Simulation summary

amorphous InGaZnO4 of low density (4.75 g/cm³), Zn atom (neighbours O at 1.85, 1.88 and 1.89 Å; nearest metal Zn at 2.73 Å; 2.55 Å from the defect) at an O vacancy holding two H (charge +1; as H2; the missing O was bonded to 1 Ga and 2 Zn; nearest metals Ga at 1.8 Å, Zn at 2.6 Å, Zn at 2.8 Å, In at 3.1 Å and Ga at 3.7 Å) by r2SCAN (remark: a learned potential made the glass; the structure isn't a minimum in HSE06; this form is never the stable one in HSE06) -> s-like net spin within the atom's PAW radius 0.000 electrons, p component of the local spin magnetization in the PAW sphere 0.003 electrons, d component of the site-projected spin magnetisation (PAW sphere) 0.007 electrons
Ga2O3 in the amorphous state, Ga atom (neighbours O at 1.91, 1.92, 1.99 and 2.16 Å; nearest metal Ga at 2.98 Å; 2.01 Å from the defect) with the most spin in its sphere at an O vacancy holding one H (charge 0; as H on metal; the missing O was bonded to 3 Ga; nearest metals Ga at 1.9 Å, Ga at 2.0 Å, Ga at 2.4 Å, Ga at 3.4 Å and Ga at 3.6 Å) by LAK on r2SCAN geometries (remark: a learned potential made the glass; it may ionize in a larger cell; this form is never the stable one in HSE06) -> s-like net spin within the atom's PAW radius 0.221 electrons, p component of the local spin magnetization in the PAW sphere 0.082 electrons, d component of the site-projected spin magnetisation (PAW sphere) 0.000 electrons
amorphous In-Ga-Zn oxide (In:Ga:Zn = 1:3:2), Ga atom (neighbours O at 1.82, 1.82 and 1.86 Å; nearest metal Zn at 2.93 Å; 1.79 Å from the defect) at an O vacancy (charge +1; the missing O was bonded to 1 In and 2 Ga; nearest metals Ga at 1.8 Å, Ga at 1.9 Å, In at 2.7 Å, Zn at 3.4 Å and In at 3.5 Å) by HSE06 on r2SCAN geometries (remark: a learned potential made the glass; this form is never the stable one in HSE06) -> s-like net spin within the atom's PAW radius 0.044 electrons, p component of the local spin magnetization in the PAW sphere 0.071 electrons, d component of the site-projected spin magnetisation (PAW sphere) 0.014 electrons